At the DFT-r2SCAN level, WRu5Ga4 (space group P4/mmm) shows an interband ε2 (0.5 eV) of 57, an interband ε2 (0.75 eV) of 37, an interband ε2 (1 eV) of 17, an interband ε2 (1.25 eV) of 14, an interband ε2 (1.5 eV) of 14 and an interband ε2 (2 eV) of 17.